Compound  Space group  Theory  Average distance from Ag to its 8 nearest neighbors [Å]
intermetallic Ag$_2$AuSn  Cmcm, orthorhombic  r²SCAN  2.943